HSE06 ΔSCF on r²SCAN+rVV10 geometries predicts that a C atom (in C11H25HfN3; bonded to 3 H and N; C-N 1.47 Å) of reacted HfCp(NMe2)3 (turned into C11H25HfN3 (with H2 from the slab, on O)) on hydroxyl-covered β-Ga2O3(010) slab with 5.8 terminal and 5.8 bridging OH per nm² of surface (coverage 0.73 per nm²) (remark: its lab check passed, but had no case like this; other products may be lower) has a C 1s binding energy (referenced to the vacuum level of the adsorbate-free surface, calibrated to one measured line) of 291.78 eV.
GGA-PBEsol gives zinc impurity diffusion along the Σ7 [-111](321) STGB of FCC rhodium (remark: the same calculation in r2SCAN missed its lab check) a diffusion activation energy along [-111], including any defect formation of 2.03 eV and a diffusion activation energy along [1-45], including any defect formation of 2.03 eV.
r2SCAN meta-GGA gives an extra Nb atom in amorphous Zr41Si11N48 (relaxed from the largest voids, mean over sites) (remark: a learned potential made the glass) a net Bader charge on Nb in the relaxed resting position of 1.26 e, a Bader atomic volume of Nb in the relaxed resting position of 15.8 Å3, a Nb magnetic moment at the energy minimum of 0 Bohr magnetons and a separation of the niobium atom from its closest neighbor in the relaxed state of 2.07 Å.
HSE06 hybrid DFT predicts that an interstitial K atom (K_i) in zinc-blende gallium(III) arsenide (in the lowest form on its migration path) (remark: the same calculation in r2SCAN missed its lab check) has a defect relaxation volume in charge state +1 at E_F = E_VBM of 30.1 Å3 and a charge-state +1 relaxation volume, Fermi level pinned to the conduction band edge of 48.9 Å3.
r²SCAN + harmonic transition-state theory gives an O vacancy near the nitrided SiO2/4H-SiC interface (polar faces) (0.6 Å into the amorphous SiO2 from interface 2, the C face, (000-1), of 4H-SiC against nitrided SiO2, total charge +1, reaction: among the atoms of Si-H-C, a step that breaks C-H and forms C-Si and O-H) (remark: one path at one site in one model; a more direct path may be much lower; only H's modes are counted; no tunnelling; not checked against measurements) a deuterium kinetic isotope effect (k_H/k_D) on the forward rate constant at 125 °C of 2.7 and a deuterium kinetic isotope effect (k_H/k_D) on the forward rate constant at 400 °C of 2.0.
r²SCAN molecular dynamics gives one impact of a neutral 25 eV Kr atom on reconstructed a-SiO2 surface with F (incident along the normal, on a line that passes 0.56 Å from F 1.4 Å below the top and 0.92 Å from Si 2.3 Å below the top, slab at 0 K) (remark: not checked against measurements; the total energy wasn't well conserved; the slab is thin for this impact; one trajectory, not a mean; a learned potential made the glass) a final kinetic energy of the scattered Kr atom of 1.78 eV and a percentage of initial kinetic energy retained by the reflected krypton of 7.1 %.
r2SCAN meta-GGA gives interstitial O in amorphous In2O3 (at a site where it rests at charge 0 as a peroxide ion, with O bonded to In at 2.20 Å, In at 2.49 Å, In at 2.58 Å, In at 2.65 Å, and O bonded to In at 2.21 Å, In at 2.27 Å, In at 2.31 Å) (remark: a learned potential made the glass; not checked against measurements, and a related check on crystals missed; the RPA puts such levels lower in energy; one site in one model) a charge-state transition level (2-/0) under the CBM of 0.40 eV.
harmonic transition-state theory on rev-vdW-DF2 predicts that the reaction AlH(CH3)2* → Al(CH3)2* + H* on Al-terminated θ-CuAl2(001) precovered with 9.6 Cl per nm² (1.46 nm² cell) (remark: this method missed its lab check on clean surfaces' barriers; the surface itself rearranges; the layer rearranges into a higher form than its reference, and a lower one may exist; the layer has a lower arrangement that the search missed; may include a further rebuilding of the surface) has a decadic logarithm of the forward rate coefficient in s⁻¹ at 200 °C of 9.7, a decadic logarithm of the forward rate coefficient in s⁻¹ at 300 °C of 10.2 and a decadic logarithm of the forward rate coefficient in s⁻¹ at 400 °C of 10.5.